DFT results

crystal; space group; method; absolute value of the spin moment μS at the Hf site (SOC included) [Bohr magnetons]
Hf2Sb; #139; DFT (r2SCAN); 0.14